First-principles data

HfW₂TaO₈ [P2/m]
functional: PBEsol
formation energy: -2.39 eV/atom

CdSnGe₂O₇ [C2]
functional: vdW-DF-C09
formation energy: -1.61 eV/atom

Y₂GaP₃ [P6̄m2]
functional: WC
remark: doubtful: it includes the strain energy of another functional's geometry
formation energy: -0.92 eV/atom

A15 Ti₃Hg
functional: rVV10
formation energy: -0.05 eV/atom

ZrIrCo₅Ge₆ [Cmm2]
functional: SCAN
remark: doubtful: it includes the strain energy of another functional's geometry
formation energy: -0.33 eV/atom

InGa₂AlP₄ [R3m]
functional: r²SCAN
formation energy: -0.51 eV/atom

Sr2HfSnO6 [P4/mmm]
functional: PBEsol
formation energy: -2.84 eV/atom

MgZnGeSb₂ [P6̄m2]
functional: TPSS
remark: doubtful: it includes the strain energy of another functional's geometry
formation energy: 0.03 eV/atom

SbTaF₈ [P2/m]
functional: PBE+D3(BJ)
formation energy: -2.70 eV/atom

Y₄Mn₃ZnO₁₂ [P1̄]
functional: PBE+U
formation energy: -2.99 eV/atom

CoPtF₄ [Cmmm]
functional: LAK
remark: doubtful: it includes the strain energy of another functional's geometry
formation energy: -1.62 eV/atom

Cs2LiGaCl6 [Fm-3m]
functional: PBE
formation energy: -1.67 eV/atom

La₂BiAlO₆ [R3̄]
functional: PBEsol
remark: doubtful: it includes the strain energy of another functional's geometry
formation energy: -2.82 eV/atom

LuTaO₄ [I4̄m2]
functional: PBE
formation energy: -3.27 eV/atom

Ge₅Si₃ [P3m1]
functional: r²SCAN
remark: doubtful: it includes the strain energy of another functional's geometry
formation energy: 0.02 eV/atom

MnPtIn [P6₃/mmc]
functional: PBE
formation energy: -0.23 eV/atom